DFT results

[r²SCAN] AuSn3Te4 (R3m), neutral Te vacancy (site 3 of 4), 32-atom cell: DOS within ~0.4 eV of EF = 0.285 states/eV per atom
[HSE] Mg3RhPt2In3 (P31m), neutral In-on-Pt antisite, 54-atom cell: DOS within ~0.4 eV of EF = 0.327 states/eV per atom